Simulation summary

1. BaMgAl2Si (Imm2), neutral Mg-on-Al antisite (4-fold site), 25-atom cell, from the pure elements: PBEsol defect formation energy -0.03 eV
2. MnCr2Se4 (P-1), neutral interstitial H atom, 28-atom supercell, referenced to the pure elements: r2SCAN (remark: doubtful: it includes the strain energy of another functional's geometry) defect formation energy 1.86 eV
3. KScSeTe (R3m), neutral Te antisite on the Se site, 28-atom supercell, referenced to the pure elements: HSE06 (remark: doubtful: it includes the strain energy of another functional's geometry) defect formation energy 0.78 eV
4. Ti10PdSb5 (C2), neutral Sb vacancy (next to 10 Ti), 32-atom cell, from the pure elements: BEEF-vdW (remark: doubtful: it includes the strain energy of another functional's geometry) defect formation energy 3.79 eV
5. MgScPtCu (F-43m), neutral Pt-on-Mg antisite, 32-atom cell, from the pure elements: HSE06 (remark: doubtful: it includes the strain energy of another functional's geometry) defect formation energy -0.21 eV
6. SnGe (P-1), neutral Ge vacancy (site 2 of 3), 24-atom cell, Ge-rich: r2SCAN defect formation energy 1.74 eV
7. In4Ga4SSe7 (P1), neutral native Se interstitial, 32-atom supercell, referenced to the pure elements: rVV10 defect formation energy 0.62 eV
8. Ba3In2O5Cl2 (I4/mmm), neutral Cl vacancy, 24-atom supercell, referenced to the pure elements: r2SCAN defect formation energy 4.42 eV
9. CaCo5Zn7 (C2), neutral Co vacancy (next to 3 Co and 7 Zn), 26-atom supercell, referenced to the pure elements: HSE06 (remark: doubtful: it includes the strain energy of another functional's geometry) defect formation energy 1.33 eV
10. Ca2ZnGa6 (C2/m), neutral Ga antisite on the Zn site, 36-atom supercell, referenced to the pure elements: PBEsol defect formation energy -0.04 eV
11. MgTiGa2 (P4/mmm), neutral Ti antisite on the Ga site, 32-atom supercell, referenced to the pure elements: rev-vdW-DF2 (remark: doubtful: it includes the strain energy of another functional's geometry) defect formation energy 0.86 eV
12. Y2RuNi3Ga4 (P-4m2), neutral Ni vacancy (4-fold site), 30-atom supercell, referenced to the pure elements: r2SCAN defect formation energy 1.43 eV
13. LaPdAgSn2 (P4/nmm), neutral interstitial H atom, 30-atom supercell, referenced to the pure elements: r2SCAN+SOC (remark: doubtful: it includes the strain energy of another functional's geometry) defect formation energy 0.37 eV
14. Ag3Al5 (P2/m), neutral Al antisite on the Ag site (next to 5 Ag and 7 Al), Ag-rich environment, 32 atoms per supercell: PBEsol defect formation energy 0.44 eV
15. TaTe2H (R3m), neutral native H interstitial, 28-atom supercell, referenced to the pure elements: LDA (remark: doubtful: it includes the strain energy of another functional's geometry) defect formation energy 1.46 eV
16. Mg2Cd2S3Se (Cmmm), neutral Se vacancy, 32-atom supercell, referenced to the pure elements: LDA (remark: doubtful: it includes the strain energy of another functional's geometry) defect formation energy 2.91 eV